DFT results

Within r²SCAN, a Ga atom (bonded to 4 O; to 5 O without the defect; 2.38 Å from the defect) at an O vacancy (charge +2; the missing O was bonded to 3 Ga; nearest metals Ga at 2.4 Å, Ga at 2.4 Å, Ga at 3.0 Å, Ga at 3.2 Å and Ga at 3.5 Å) in amorphous Ga$_2$O$_3$ (remark: not checked against measurements; a learned potential made the glass; includes a lasting rearrangement of the glass; without the cell's charged background, about 0.2 eV higher per unit of positive charge; with the core hole its sign may differ) is found to have an initial-state Ga 1s binding-energy shift (relative to its element's mean in the defect-free film) of 0.49 eV and an initial-state Ga 1s binding-energy shift (relative to the same atom without the defect) of 0.17 eV.